* orthorhombic AgIrPt₂ in Pmmm, no. 47: DFT-PBEsol E_f 0.14 eV/atom
* Sr6Ca2N4Se in R3m, +1.6% biaxial strain in the (0001) plane, other dimensions held: r2SCAN+D4 ΔE vs. the undeformed cell 4.001 meV/atom, half-trace of the in-plane stress tensor (compression negative) 1.463 GPa
* HfSn2GeO8 in Cmm2: DFT-PBEsol static relative permittivity 15.4
* orthorhombic Ag₂BiCs in Pmmn, no. 59: DFT-PBEsol polycrystalline transverse sound velocity 1.073 km s⁻¹, Θ_D (elastic) 111.5 K